ilmenite-type NiMnO3 (space group R-3), start: HSE06 by spin-polarised G₀W₀@HSE06 (with PBE+U's spin-orbit coupling added) → HSE06+G0W0 band gap with spin-orbit coupling 3.49 eV, conduction-band-edge exchange splitting ΔE_ex (G₀W₀/HSE06 + SOC) 0.14 eV, E(lowest empty d) − E_CBM (G₀W₀/HSE06 + SOC) 0.00 eV